Simulation summary

Cu2WO4 (I41/amd) / PBE / magnetic moment 0.00 μB per atom
Cu5Fe2Cr3O10 (C2/m) / HSE06 / magnetic moment 0.00 μB per atom